Computed values

| Formula | Space group | System | Functional | Volume [Å³ per atom] |
|---|---|---|---|---|
| tetragonal Co1 Fe2 Pt1 | I4/mmm | - | SevenNet-0 (machine-learned potential) | 12.5 |
| tetragonal Hg4 Mg1 S5 | I4̄ | [110] axis strained uniaxially by +3% | r2SCAN meta-GGA | 25.5 |